Computed values

formula; case; functional; remark; ΔG of the reactant complex vs. separated reactants (25 °C) [kJ/mol]; ΔG‡(TS1) relative to separated reactants (Ge–O formation + 2 H transfers, 25 °C) [kJ/mol]; relative free energy ΔG of the adduct IM1 at 25 °C (separated reactants taken as zero) [kJ/mol]; ΔG_TS2 (Ge-Ge breaking, T = 25 °C, relative to the free reactants) [kJ/mol]; ΔG(separated reactants → Int2) at 25 °C, with the bond cleaved and a new substituent on the central atom [kJ/mol]; Gibbs free energy of TS3 (Ge-O bond formation) relative to the separated reactants at 25 °C [kJ/mol]
Ge–Ge bond scission by OH⁻ in water for the germanium model cluster Ge(OH)₂F–GeH₃; 1 M etchant, 3 more waters treated explicitly, associative channel; r2SCAN-D4/SMD//B3LYP-D4; this method missed its lab check; -8.6; 10.4; -20.0; 67.9; 57.2; 61.3